Computed values

L10 titanium aluminide(001) surface, outermost layer Ti, subsurface Al and, on the other side, outermost layer Al, subsurface Ti by r2SCAN => averaged surface energy E_surf 2.31 J m⁻², average isotropic surface stress (positive = tensile) 0.7 N/m
DyCuGe in P63mc, (10-12) surface, ending in Cu over Ge and 2 Dy and, on the other side, ending in Ge over Cu and 2 Dy by r2SCAN => averaged surface energy E_surf 1.34 J m⁻², average isotropic surface stress (positive = tensile) 0.8 N/m
Co4Ca3P4(100) surface in I-43m, outermost layer half a plane of Ca, subsurface 2 Co by r2SCAN => averaged surface energy E_surf 1.34 J m⁻², average isotropic surface stress (positive = tensile) 1.1 N/m
ZnCu2SiTeS3(11-1) surface in Cm, outermost layer half a plane of Zn, subsurface S by r2SCAN => averaged surface energy E_surf 0.48 J m⁻², average isotropic surface stress (positive = tensile) -0.2 N/m
La2MnPt3Si4 in P-4m2, (100) surface, ending in LaMnPtSi2 over LaPt2Si2 and, on the other side, ending in LaPt2Si2 over LaMnPtSi2 by r2SCAN => averaged surface energy E_surf 1.45 J m⁻², average isotropic surface stress (positive = tensile) 2.0 N/m
Ga4PdNi3Y2(001) surface in P-4m2, outermost layer Y, subsurface Ni and, on the other side, outermost layer Ga, subsurface NiPd by r2SCAN => averaged surface energy E_surf 1.57 J m⁻², average isotropic surface stress (positive = tensile) 1.2 N/m
TbAg2In in Fm-3m, (111) surface, ending in Ag over In and, on the other side, ending in Tb over Ag by r2SCAN => averaged surface energy E_surf 1.18 J m⁻², average isotropic surface stress (positive = tensile) 1.9 N/m
Fe3UB2(10-10) surface in P6/mmm, outermost layer UFe, subsurface B and, on the other side, outermost layer B, subsurface 2 Fe by r2SCAN => averaged surface energy E_surf 2.43 J m⁻², average isotropic surface stress (positive = tensile) 2.0 N/m